[WC] PtCuSn2 (No. 164), -1% equibiaxial strain in (0001): density of states within about 0.2 eV of the Fermi level = 0.352 states/eV per atom, mean Fermi velocity = 9.710 10⁵ m/s, energy relative to the unstrained cell = 1.980 meV/atom, mean in-plane stress, positive in tension = -1.700 GPa
[r2SCAN meta-GGA] ordered Si0.5Sn0.5 (No. 225) (remark: doubtful: the k-mesh, or the interpolation on it, may be too coarse): density of states within about 0.2 eV of the Fermi level = 0.503 states/eV per atom, mean Fermi velocity = 12.97 10⁵ m/s